Calculated properties

Within HSE06, Mo2Ba5N7 (010) (space group P-1) (Ba termination above N, from the bulk band edges) (remark: The ionisation energy lies outside the usual range, so it may be wrong) is found to have a CBM depth below vacuum of 0.18 eV.
Within HSE06, the (011) surface of wolframite-type ScTaO4 (space group P2/c) (ending in O over Sc, from the bulk band edges) is found to have a CBM depth below vacuum of 1.30 eV.
Within r²SCAN+rVV10, the (010) surface of Cd3TeS2 (space group Fdd2) (ending in S over Cd2Te, from the bulk band edges) is found to have a CBM depth below vacuum of 4.76 eV.
ordered Ba0.75Ca0.25O (100) (space group Amm2) (BaCaO2 termination above Ba2O2, from the bulk band edges) was studied in HSE06, where its CBM depth below vacuum equals 0.38 eV.
InCa3N3 (010) (space group Cmcm) (Ca termination above Ca2N3, from the bulk band edges) was studied in HSE06, where its CBM depth below vacuum equals 2.74 eV.
Within r2SCAN, the (111) surface of cubic Rb2TiF6 (space group Fm-3m) (ending in Rb over 3 F, from the bulk band edges) is found to have a CBM depth below vacuum of 2.86 eV.
IrNa2K2O4 (10-2) (space group P21/c) (K termination above Na, from the bulk band edges) was studied in r2SCAN, where its CBM depth below vacuum equals 1.42 eV.
Within r2SCAN, Mg2BO3F (110) (space group Pnma) (a half layer of O termination above B, from the bulk band edges) is found to have a CBM depth below vacuum of 1.00 eV.
The (100) surface of Cd2GeAs4 (space group Pnma) (ending in As over Cd2As, from the bulk band edges) was studied in HSE06, where its CBM depth below vacuum equals 4.32 eV.
Within HSE06, the (103) surface of AgCuCdSiS4 (space group I-4) (ending in Ag over S, from the bulk band edges) is found to have a CBM depth below vacuum of 3.95 eV.
Within r²SCAN+U, MnNaF4 (010) (space group P21/c) (F termination above F, from the bulk band edges) is found to have a CBM depth below vacuum of 5.11 eV.
The (0001) surface of InTe (space group R3m) (ending in Te over In, from the bulk band edges) was studied in r²SCAN+rVV10, where its CBM depth below vacuum equals 4.08 eV.
The (103) surface of AgCuIn2S4 (space group I-42m) (ending in half a plane of Ag over S, from the bulk band edges) was studied in r2SCAN, where its CBM depth below vacuum equals 5.00 eV.
Os3MnLa5O16 (112) (space group P-1) (a half layer of O termination above O, from the bulk band edges) was studied in r²SCAN+U, where its CBM depth below vacuum equals 4.12 eV.
triple perovskite Nb2NiBa3O9 (0001) (a half layer of Ni termination above BaO3, from the bulk band edges) was studied in r²SCAN+U, where its CBM depth below vacuum equals 1.28 eV.
MnMg6S8 (110) (space group Fm-3m) (a half layer of S termination above a half layer of Mg, a half layer of S and Mg2MnS4, from the bulk band edges) was studied in HSE06, where its CBM depth below vacuum equals 4.85 eV.
cubic MnRbCl3 (100) (a half layer of RbCl termination above MnCl2, from the bulk band edges) was studied in r²SCAN+U, where its CBM depth below vacuum equals 1.65 eV.
SnCu2BaSeS3 (1-10) (space group P1) (Cu termination above SeS, from the bulk band edges) was studied in HSE06, where its CBM depth below vacuum equals 3.80 eV.
CaZn3C4O12 (11-23) (space group R32) (a half layer of O termination above C (out of ZnC2), Ca, a half layer of O, O, O, a half layer of Zn, C, 2 O, 2 O (out of 3 O) and ZnC2, from the bulk band edges) was studied in r2SCAN, where its CBM depth below vacuum equals 1.79 eV.
NiCuF4 (100) (space group P21/c) (F termination above Ni, from the bulk band edges) was studied in r²SCAN+U, where its CBM depth below vacuum equals 5.73 eV.
Within r2SCAN, KYbB4H16 (110) (space group C2/c) (a half layer of K termination above 4 H, from the bulk band edges) is found to have a CBM depth below vacuum of 6.37 eV.
Ta6Mg3O11 (01-11) (space group P-3m1) (Ta4O5 termination above Mg, from the bulk band edges) was studied in r2SCAN, where its CBM depth below vacuum equals 2.77 eV.
BeCd2O3 (100) (space group Cmc21) (O termination above Cd, from the bulk band edges) was studied in r2SCAN, where its CBM depth below vacuum equals 4.55 eV.
Within HSE06, olivine-type Al2MgS4 (100) (Mg termination above 2 S, from the bulk band edges) is found to have a CBM depth below vacuum of 3.26 eV.